Computed values

r²SCAN gives near-interface N_O in an a-Al2O3/a-InGaZnO4 stack (6.6 Å into the amorphous InGaZnO4 from interface 2, at a site bonded to 2 Ga + 1 In + 1 Zn, Fermi level at the VBM of amorphous InGaZnO4, against N2 molecules and O2 molecules) (remark: one site in one model; includes a wider rearrangement of the stack; not checked against measurements) a formation energy of the defect with charge q = -1 of 5.10 eV.